Task: estimate the PW91 result for a (1 1 0)-oriented surface of hawleyite (CdS) (6.2 Å film) (remark: doubtful: it includes the strain energy of another functional's geometry).
Answer: surface formation energy 0.39 J m-2

Q: What does PET-MAD-S 1.6 (machine-learned potential) give for the (11-20) surface of Zn3SeTe2 in P3m1 (6.3 Å film)?
A: The surface formation energy is 0.38 J m-2.

Q: What does optB86b-vdW give for ordered RuGe0.5Si0.5(0 0 1) surface in P21, #4 (9.5 Å film) (remark: doubtful: it includes the strain energy of another functional's geometry)?
A: The surface formation energy is 2.43 J m-2.

Task: estimate the SevenNet-l3i5 (machine-learned potential) result for CdKSb(1 0 0) surface in P4/nmm, #129 (9.6 Å film).
Answer: surface formation energy 0.23 J m-2

Q: What does r2SCAN+rVV10 give for TiHf2C3(0 1 0) surface in Cmmm, #65 (20.3 Å film) (remark: doubtful: it includes the strain energy of another functional's geometry)?
A: The surface formation energy is 2.10 J m-2.

Q: What does SevenNet-l3i5 (machine-learned potential) give for ordered IrGe0.5Si0.5(1 0 0) surface in P21, #4 (14.5 Å film)?
A: The surface formation energy is 1.01 J m-2.

Task: estimate the CHGNet 0.3.0 (machine-learned potential) result for RuY3(1 0 0) surface in Pnma, #62 (3.6 Å film).
Answer: surface formation energy 1.03 J m-2

Task: estimate the r2SCAN result for the (0001) surface of alpha-quartz SiO2 in P3221 (9.1 Å film) (remark: doubtful: it includes the strain energy of another functional's geometry).
Answer: surface formation energy 2.50 J m-2
In experiments on SiO2 (quartz, P3121), the mean surface energy is 0.78 J/m² (powder).

Task: estimate the PBEsol result for NbTaO5(1 0 0) surface in Pmn21, #31 (3.9 Å film) (remark: doubtful: it includes the strain energy of another functional's geometry).
Answer: surface formation energy 0.70 J m-2

Task: estimate the PBE result for rock-salt ZrN(0 0 1) surface (13.8 Å film).
Answer: surface formation energy 1.37 J m-2

Task: estimate the r2SCAN result for ordered Ga0.2Al0.8As0.2Sb0.8(0 1 0) surface in P1, #1 (6.5 Å film).
Answer: surface formation energy 0.69 J m-2

Task: estimate the rev-vdW-DF2 result for NiAs-type CuSn(10-10) surface in P63/mmc, #194 (14.6 Å film) (remark: doubtful: it includes the strain energy of another functional's geometry).
Answer: surface formation energy 0.94 J m-2